- Fr2Ga2As2O (space group No. 12): r2SCAN+rVV10 per-atom electron population of the occupied Ga(4s) states 0.9, mean energy of the filled gallium 4s states measured from the valence band edge -6.24 eV, per-atom electron population of the occupied Ga(4p) states 1.6, mean energy of the filled gallium 4p states measured from the valence band edge -4.58 eV, per-atom electron population of the occupied As(4s) states 1.6, mean energy of the filled arsenic 4s states measured from the valence band edge -9.80 eV
- Fe3Co (space group No. 11): DFT-r2SCAN per-atom electron population of the occupied Fe(3d) states 6.8, E_F-referenced center of mass of the occupied Fe 3d partial DOS -2.46 eV, per-atom electron population of the occupied Co(3d) states 7.7, E_F-referenced center of mass of the occupied Co 3d partial DOS -2.97 eV